First-principles data

| formula | system | theory | e²qQ/h for ⁶⁹Ga [MHz] | Voronoi spin population of the atom [electrons] |
|---|---|---|---|---|
| gallium mononitride (GaN) | vacancy–indium complex (Va_Ga–In_Ga), charge 0, spin 3/2, about Cs symmetry, nucleus: Ga with 4 N at 1.93 to 1.94 Å, 3.91 Å from the atom with the most spin, mean of 2 alike | PBEsol on HSE06 geometries | 5.99 | 0.002 |